Formula, Space group, System, Functional, Remark, Result
amorphous Ga2O3, -, "O atom (bonded to 3 Ga; 3.86 Å from the defect) at interstitial H (charge +1; as a hydroxyl; nearest metals Ga at 2.4 Å, Ga at 2.5 Å, Ga at 2.5 Å, Ga at 2.6 Å and Ga at 3.0 Å)", r2SCAN meta-GGA, "such values missed their lab check; a learned potential made the glass; the sign means little, as η is near 1", quadrupole coupling C_Q of ¹⁷O 4.96 MHz; field-gradient asymmetry η 0.98
single iridium atom substituted into the titanium lattice 4.5 Å beneath the (0001) face, -, -, rev-vdW-DF2, "this method missed its lab check on pure metals; magnetic, but relaxed without spin", "substitution energy (Ir taken from solid Ir, Ti returned to solid Ti) -1.49 eV"
"Cl adsorbed on clean Si(111)-2×2 (adatom and rest-atom structure), 10.4 atoms/nm²", -, "removal of one surface atom as SiCl4(g), 1.53 nm² slab cell", r2SCAN+rVV10, "not checked against measurements; a rebuilt layer, which a real surface needn't reach; an upper bound", "removal energy (at the easiest site found, with any ligands taken from the surface) 1.40 eV"
Al₂Y, Fd-3m, pair made of an oxygen interstitial defect and an aluminum-site vacancy, PBEsol + defect scattering theory, not checked against measurements, residual resistivity in the dilute limit 46.9 μΩ cm per at.%
bare hexagonal La2O3(0001), -, "C atom (bonded to O and 2 C) of intact adsorbed acetylacetone (enol), coverage 0.83 per nm²", HSE06 ΔSCF on r2SCAN+rVV10 geometries, "its lab check passed, but had no case like this; at best metastable, as a reacted form is lower; a little less sure, as it converged slowly", "core-level C 1s binding energy (from the vacuum level of the adsorbate-free surface, calibrated to one measured line) 291.06 eV"
alpha-Al2O3, R-3c, "Bi on Al's site, net spin 1 μB at charge +1 and 0 μB at charge 0", HISS, such values missed their lab check, vertical emission energy if radiative (electron capture at charge +1) 4.74 eV; vertical photoionization energy (electron release from charge 0) 7.36 eV; vertical emission energy if radiative (hole capture at charge 0) 2.09 eV; vertical photoionization energy (hole release from charge +1) 4.70 eV
ZnTe (F-43m) with 6.25% of the Te atoms replaced by As (1.1×10²¹ cm⁻³), -, "without spin-orbit coupling, r2SCAN+rVV10 cell size and shape kept as before doping, periodically spaced neutral dopants", HSE06 on r2SCAN geometries, this method missed its lab check, calculated change in the band gap (undoped host with as many holes in jellium) -0.010 eV; rise of the absorption edge (undoped host with as many holes in jellium) 0.460 eV; optical effective mass (undoped host with as many holes in jellium) 0.533 m_e; unscreened plasma energy (undoped host with as many holes in jellium) 1.70 eV
C on N's site with added H near the interface of SiO2 on the polar faces of GaN, -, "3.9 Å into the GaN from interface 1, the Ga face, (0001), of GaN against SiO2", HSE06 hybrid DFT, one site in one model; shallow levels aren't counted, stable charge with the Fermi level at the VBM of GaN 1 e; stable charge with the Fermi level at the CBM of GaN 0.00 e
gaseous GaH2Et, -, name: ethyldihydridogallium, binary-encounter-Bethe (BEB) theory on G0W0 levels//ωB97X-D3(BJ), not checked against measurements, electron energy at the peak of the ionization cross section 72 eV
wet-etch step in which aqueous H₂O₂ breaks the Sc-O bond of the Sc₂O₃ cluster model Sc(OH)F(H₂O)-OSc(OH)₂(H₂O) while keeping its own O-O bond, -, "3 extra explicit H2O, [etchant] = 1 M, incoming ligand coordinates to the metal first", PBE0-D3(BJ)/SMD//B3LYP-D4, "this method missed its lab check; the metal has fewer neighbors than in many solids, so may react far more easily than its film; the metal may hold too few waters; ωB97M-V's barriers on metals are below measured ones; forms with a further bridge, which can be much lower, were left out", "Gibbs energy barrier at 25 °C (largest rise from the reactants or any minimum reached first, even off the path) 36.2 kJ/mol; log10 of the Eyring rate per bond in s⁻¹ (25 °C, 1 mol/L of etchant) 6.5"
amorphous Ga-Zn oxide (Ga:Zn = 1:1), -, "O atom (bonded to 3 Ga; 3.72 Å from the defect) at interstitial H (charge +1; as a hydroxyl; nearest metals Zn at 2.4 Å, Ga at 2.4 Å, Zn at 2.4 Å, Ga at 2.6 Å and Zn at 3.0 Å)", HSE06 on r2SCAN geometries, such values missed their lab check; a learned potential made the glass, quadrupole coupling C_Q of ¹⁷O 5.62 MHz
BaZrO₃ perovskite with 1 Mg on Zr sites and 1 oxygen vacancy per 8 f.u., -, "stress-free monoclinic Cm phase, most stable ordering found, pseudocubic frame with a ≤ b ≤ c", DFT-LDA, the same calculation in PBEsol on the r2SCAN+rVV10 structure missed its lab check, optical permittivity along a 4.76; optical permittivity along b 4.76; optical permittivity along c 4.76
Ruddlesden-Popper Sr5Ti4O13 with 4 Ca for Sr in 2 formula units, -, "lowest arrangement found, stress-free, space group C2221, the ideal Ruddlesden-Popper cell's axes a ≤ b", DFT (PBEsol), the same calculation in PBEsol on the r2SCAN+rVV10 structure missed its lab check, optical permittivity along a 5.89; optical permittivity along b 5.89; optical permittivity along c 5.68
Pt(111) (clean surface), -, "ordered monolayer of the phosphonic acid C11H23O3P (R-PO(OH)2 → RPO3H* + ½ H2, R = undec-10-enyl), 5 × 10¹⁴ molecules/cm², 1 per cell", rev-vdW-DF2, this kind of calculation missed its lab check; such tilts were far too large; includes a rearrangement of the surface, tilt of the tails from the surface normal 31 degrees
reaction Rh(CH2CHCHCH2)(Cp)* → Rh(CH2CHCHCH)(Cp)* + H* on Rh(100), -, -, harmonic transition-state theory on rev-vdW-DF2, "this method missed its lab check on barriers; an adsorbate's ring lies on the surface, and has nearly left its metal; it probably has a faster way to split", "log10 of the forward rate constant in s⁻¹ (200 °C) 6.1; log10 of the forward rate constant in s⁻¹ (300 °C) 7.3; log10 of the forward rate constant in s⁻¹ (400 °C) 8.2; log10 of the backward rate constant in s⁻¹ (300 °C, per site at unit coverages) 3.6"
amorphous oxide of In and Zn in the atomic ratio 1:5, -, "O atom (bonded to 1 In and 3 Zn; 3.94 Å from the defect) at an O vacancy holding one H (charge +1; as H on metal; the missing O was bonded to 1 In and 3 Zn; nearest metals Zn at 2.1 Å, Zn at 2.2 Å, Zn at 2.4 Å, In at 2.4 Å and Zn at 3.1 Å)", r2SCAN meta-GGA, "such values missed their lab check; a learned potential made the glass; the sign means little, as η is near 1", quadrupole coupling C_Q of ¹⁷O 2.80 MHz; field-gradient asymmetry η 0.94
interstitial H in amorphous In-W-Zn oxide (In:W:Zn = 3:1:2), -, "charge +1, as a hydroxyl whose O is bonded to Zn at 2.00 Å, In at 2.18 Å, with the next O 2.03 Å from H", r2SCAN meta-GGA, a learned potential made the glass; this method's wavenumbers just missed their lab check, harmonic O-H stretch wavenumber 3612 cm-1; O-H bond length 0.972 Å; Bader charge of H 0.59 e
a-In₂O₃, -, "O atom (bonded to 4 In; 3.93 Å from the defect) at interstitial H (charge -1; as H on metal; nearest metals In at 2.1 Å, In at 2.2 Å, In at 2.4 Å, In at 2.5 Å and In at 3.2 Å)", r2SCAN meta-GGA, "such values missed their lab check; a learned potential made the glass; usually not the lowest form at this charge; includes a lasting rearrangement of the glass; the sign means little, as η is near 1", quadrupole coupling C_Q of ¹⁷O -2.39 MHz; field-gradient asymmetry η 0.93
reaction Cu(CH3N(CH3)CH2C(CH3)O)(dmap)* → Cu(dmap)* + CH3N(CH3)CH2C(CH3)O* on Al/Cu-terminated η2-CuAl(001) (axes b < c < a), -, dmap: 1-dimethylamino-2-propoxide, optB88-vdW//rev-vdW-DF2, the same calculation in rev-vdW-DF2 missed its lab check; the saddle has no imaginary mode on a rigid slab, activation barrier from the adsorbed reactant 0.85 eV
RuTi, Pm-3m, "nitrogen interstitial defect, in 1 bar NH₃ + 1 bar H₂, provided no compound precipitates", RPBE on rescaled r2SCAN geometries, "not checked against measurements; beyond the dilute limit, so only a formal value", log10 of the solubility in N atoms per host atom (800 °C) -1.6
gas-phase ligand-exchange reaction TaH₃I₂ + AlH₃ → TaH₄I + AlH₂I, -, -, ωB97M-V//ωB97X-D3(BJ), not checked against measurements, reaction enthalpy at 298 K 33.1 kJ/mol; Gibbs energy of reaction at 100 °C and 1 bar 28.1 kJ/mol; Gibbs energy of reaction at 200 °C and 1 bar 26.0 kJ/mol; Gibbs energy of reaction at 300 °C and 1 bar 23.9 kJ/mol; Gibbs energy of reaction at 400 °C and 1 bar 21.5 kJ/mol
the gas-phase ion-pair formation e⁻ + LaH(NMe2)2 → La(NMe2)2⁺ + H⁻ + e⁻, -, -, B2GP-PLYP-D3(BJ)//ωB97X-D3(BJ), not checked against measurements, thermochemical threshold energy at 0 K 6.89 eV
"one B atom on free-standing monolayer h-BN with a 21.8° tilt boundary of pentagons and heptagons, with B-B bonds", -, "binding site reached from the side opposite the upper one, the two sides of the relaxed defect differing", rev-vdW-DF2 on r2SCAN+rVV10 geometries, bonds of the sheet break open, net spin moment 1 μB
clean c(4×4)α-reconstructed GaAs(001) surface, -, "reaction CCl4(g) → CCl3* + Cl* (dissociative adsorption; CCl3 goes to the As atom and Cl to the Ga atom) at the two atoms of one dimer (bare Ga and bare As), for the centre dimer of a block in a cell of 1.28 nm²", r2SCAN+rVV10, this method missed its lab check on barriers, activation barrier (from the adsorbed state) 0.37 eV; transition-state energy (relative to the separated reactants) -0.25 eV; reverse barrier 1.65 eV; overall barrier (largest rise from any state to a later one) 0.37 eV
"bare, unpassivated (111) Cu₂O", -, "surface Cu atom (bonded to 2 H and O, and to C of the adsorbate; 0.6 Å below the adsorbate-free surface's top heavy atom) beside reacted ZnEt2 (split into C2H5Zn (on Cu and O) and C2H5O (with O from the slab, with no bond to the surface)), surface coverage 0.81 nm⁻²", PBEsol ΔSCF on r2SCAN+rVV10 geometries, "its lab check passed, but had no case like this; another termination may be more stable; the surface is metastable, as it has a lower form; includes a rearrangement of the slab; other products may be lower; less sure for a transition metal in a compound", core-level Cu 2p3/2 binding-energy shift (relative to the substrate's own line) 0.52 eV
SiH₃N(CH₃)₂* → SiH₂N(CH₃)₂* + H* on a CoSi(100) slab (Co/Si-terminated) with a preadsorbed Cp coverage of 1.9 nm⁻², -, slab cell with a surface area of 1.56 nm², harmonic transition-state theory on rev-vdW-DF2, "this method missed its lab check on clean surfaces' barriers; may be too fast, as any rise to the separated fragments isn't counted", "log10 of the reaction probability per collision from the gas (300 °C, if the layer doesn't block it) 0.0"
gaseous NbCl4(C2H4), -, name: tetrachloro(ethylene)niobium, ωB97M-V//ωB97X-D3(BJ), not checked against measurements, adiabatic electron affinity 2.98 eV
amorphous oxide of Ga and Zn in the atomic ratio 1:2, -, "Zn atom (bonded to 4 O; 3.58 Å from the defect) at an O vacancy (charge +2; the missing O was bonded to 1 Ga and 3 Zn; nearest metals Zn at 2.3 Å, Zn at 2.8 Å, Zn at 3.3 Å, Zn at 3.3 Å and Zn at 3.6 Å)", r2SCAN meta-GGA, such values missed their lab check; a learned potential made the glass; includes a lasting rearrangement of the glass, quadrupole coupling C_Q of ⁶⁷Zn 36.8 MHz; field-gradient asymmetry η 0.66
yttrium- and gadolinium-doped Pca2_1 ZrO₂ with the two dopants on 3.12% and 3.12% of the cation sites respectively and 1.56% of the O sites vacant for charge compensation, -, "fully relaxed, one Zr₃₀YGdO₆₃ special quasirandom structure (SQS), single-domain, x_1 along the long axis and x_3 along P, with P referenced to fluorite", HSE06 hybrid DFT, not checked against measurements, "piezoelectric constant d33 -1.5 pm/V; piezoelectric constant d31 -3.5 pm/V; piezoelectric constant d32 -2.7 pm/V; piezoelectric constant d15 -3.8 pm/V; piezoelectric constant d24 7.3 pm/V; piezoelectric constant d33,f of a clamped film (along c) -3.32 pm/V"
(2×1) Si₀.₅Ge₀.₅(100) with one chlorine atom chemisorbed on each atom of the surface dimers, -, "etch step (*Ge)SiCl3 + H(g) → *Ge• + SiHCl3(g) (H• breaking the last Si-Ge back bond, from the Si side; once the site has reacted with 2 Cl2), at a site with one Si that starts bonded to Cl at 2.07, Cl at 2.07, Cl at 2.08, Cl at 2.69 and Ge at 2.55 Å, whose 2.55 Å bond breaks, 1.22 nm² cell", r2SCAN+rVV10, not checked against measurements; includes the strain of a crowded layer; one random arrangement of the alloy, "adsorption energy before reaction (negative if bound) -0.06 eV; reaction energy (from the separated reactants to the separated products, at the best site found) -3.65 eV"
H-passivated AlN(0001), -, "reaction InCH3(g) + H* → InH(CH3)* (insertion in a surface bond) at a surface Al atom, fractional H surface coverage 0.75, slab supercell with 1.00 nm² surface area per side", RPBE//r2SCAN+rVV10, not checked against measurements, adsorption energy before reaction (negative if bound) -1.86 eV
amorphous oxide of In and Ga in the atomic ratio 1:5, -, "Ga atom (bonded to 5 O at 1.90 to 1.98 Å), sample 5, generated by quenching, no defect introduced", LAK on r2SCAN geometries, such values missed their lab check; a learned potential made the glass, quadrupole coupling C_Q of ⁷¹Ga -12.1 MHz